When sillenite Bi12GeO20 is calculated with optB86b-vdW, the enthalpy of formation is -1.4 eV/atom.

When BeAl6O10 (beryllium hexaaluminate) (P2_1/c) is calculated with BLYP, the V/N is 9 Å³/atom.

When BaSm2CuO5 (Pnma) is calculated with PBE+D3 (remark: 4f levels left out), the calculated band gap Eg is 0.8 eV.

We ran RPBE on CuAl2O4 (copper aluminate) (Fd-3m) and found that its magnetic moment is 0.1 μ_B/atom.

We ran vdW-DF3-opt2 on AgAuTe4 (P2/c) and found that its rigidity modulus μ of the isotropic aggregate is 22.1 GPa, its polycrystalline elastic modulus E is 55.6 GPa, its isotropic Poisson's ratio is 0.258, its second-order elastic constant C11 is 64.0 GPa, its second-order elastic constant C12 is 31.1 GPa and its second-order elastic constant C13 is 23.0 GPa.

We ran rVV10 on alpha-Sr3(PO4)2 (R-3m) and found that its second-order elastic constant C33 is 197 GPa, its second-order elastic constant C44 is 44.5 GPa and its second-order elastic constant C66 is 43.9 GPa.

When stannite-type CZTSe is calculated with r2SCANh, the lattice parameter along the a axis is 5.678 angstrom and the c-axis length is 11.429 angstrom. Measurements on it find a = 5.681, c = 11.34 Å (stannite, 300 K).

We ran r2SCANh on β-Ga2O3 (C2/m) (on the r2SCAN structure) and found that its calculated smallest direct gap is 3.97 eV. Experimentally, Ga2O3 (C2/m) has a smallest direct gap of 4.9 eV (β, ARPES).